Simulation summary

Task: estimate the PBEsol result for an Au-for-Mg substitution in trigonal HgMgSe2 in P3m1, no. 156 (1 in every 9 substituted).
Answer: calculated energy gap between occupied and unoccupied states 0.000 eV

Q: What does PET-OMat-S (machine-learned potential) give for Ru2GeSi in P4/mmm?
A: The C44 is 69.02 GPa, the ν_VRH is 0.315, the aggregate compressional wave velocity VP is 6.113 km/s, the aggregate shear-wave velocity VS is 3.174 km/s and the Debye temperature ΘD from the average sound velocity is 446.5 K.